Calculated properties

compound	space group	case	theory	DOS within ~0.2 eV of E_F [states/eV per atom]
tetragonal Ti₂Al₃	P4/m	(110) facet, film thickness 17.7 Å	GGA-PBEsol	0.794